- K2NiF4-type Ca₂SiO₄ in I4/mmm, at 16 GPa: HSE06 CBM effective mass 0.56 m_e
- CsLiHgTe₂ in I4̄m2: HSE06 CBM effective mass 0.16 m_e
- γ-TeO₂, -2% strain applied along the [001] axis: PBEsol CBM effective mass 0.61 m_e
- LiIn5S4Se4 in P-42m, +2% uniaxial strain along [110], other dimensions held: PBEsol CBM effective mass 0.15 m_e
- AgBC4N4 in P-43m: HSE06 CBM effective mass 2.37 m_e
- CO₂-III in Cmce: r²SCAN+rVV10 CBM effective mass 0.71 m_e
- Ga₂Al₂PAs₃ in P3m1, +2% strain applied along the [0001] axis: r2SCAN CBM effective mass 0.33 m_e
- C₆H₆N₄O₂ in P1̄, at 4 GPa: rVV10 CBM effective mass 2.28 m_e
- K2Ga2As3 in P21/c, +2.25% uniaxial strain along [100]: GAM CBM effective mass 0.16 m_e
- SiH₃Cl in Cmc2₁: rVV10 CBM effective mass 0.65 m_e
- MgGaF₅ in C2/c: HSE06 CBM effective mass 0.56 m_e
- C₇H₅NO₅ in P1̄, +1.5% equibiaxial strain in (001): r²SCAN+D3(BJ) (remark: doubtful) CBM effective mass 3.61 m_e
- Cu₂InBTe₄ in I4̄: r2SCAN (remark: doubtful) CBM effective mass 0.40 m_e
- cubic BaZrO₃ in Pm3̄m, -3% equibiaxial strain in (110): PBEsol CBM effective mass 0.46 m_e
- LiAgB₂S₄ in I4̄: HSE06 CBM effective mass 0.42 m_e
- BaPtO₃ in P6₃/mmc: TPSS CBM effective mass 0.98 m_e
- CaZnTeSO₈ in P3m1: PBEsol CBM effective mass 0.46 m_e
- C4H12F4O2Se2Sn2 in P-1, +2.4% uniaxial strain along [100]: r²SCAN+D3(BJ) CBM effective mass 1.81 m_e
- Pb₂ZnS₂Se in Cmc2₁, (001) biaxial strain, ε_∥ = -1.5%, ε_⊥ = 0: r2SCAN CBM effective mass 0.38 m_e
- BaScAgSe₃ in P2₁/m, (001) biaxial strain, ε_∥ = +1.6%, ε_⊥ = 0: PBEsol CBM effective mass 0.52 m_e
- Sc₃BiO₇ in Cmcm: r2SCAN CBM effective mass 0.75 m_e
- KNaCdSnS4 in I-4, +1.5% shear strain between [100] and [001]: PBEsol CBM effective mass 0.28 m_e
- MgHg2Zn3Te6 in Cm: PBEsol CBM effective mass 0.05 m_e
- GeHfO3 in Pm-3m, at 12 GPa: MS-PBEl CBM effective mass 0.27 m_e